Calculated properties

TlPrTe2 (R-3m, rhombohedral)
functional: r2SCAN+rVV10
m_e* (DOS): 2.0 m0
electron effective density of states (Nc) at 300 K: 6.9e+19 cm⁻³
spacing of the two lowest CBs: 0.98 eV
m_h*: 0.23 m0
m_h* (DOS): 0.22 m0
effective density of states for holes at T = 300 K: 2.5e+18 cm⁻³

Tl2Ba3I8 (C2/m)
functional: r2SCAN+rVV10
ΔH_f: -1.57 eV atom⁻¹

MoO3 (P-1, triclinic)
functional: r²SCAN
elastic constant C45: 0.9 GPa
elastic constant C46: 3.1 GPa
elastic constant C56: -2.3 GPa

RbBiMo2O8 (P21/c, monoclinic)
functional: r²SCAN
avg. Bader charge (Rb): 0.90 e
avg. Bader charge (Bi): 2.12 e
avg. Bader charge (Mo): 2.73 e
avg. Bader charge (O): -1.06 e

AuCrO2 (R-3m, rhombohedral)
functional: r2SCAN+U
net magnetization: 0.00 μ_B/atom

ScSe2S (Cmcm, orthorhombic)
functional: r2SCAN+rVV10
S quadrupolar coupling constant C_Q (absolute value): 5.11 MHz
maximum sulfur nuclear quadrupole resonance (NQR) frequency: 2.56 MHz

Rb3CuCd2F9 (C2/m, monoclinic)
functional: r2SCAN+U
ΔH_f: -2.61 eV atom⁻¹

RuSiP3O11 (R-3c, rhombohedral)
functional: r²SCAN
elastic constant C11: 103 GPa
elastic constant C12: 22.6 GPa
elastic constant C13: 32.9 GPa
elastic constant C33: 165 GPa
elastic constant C44: 31.1 GPa
elastic constant C14: -5.6 GPa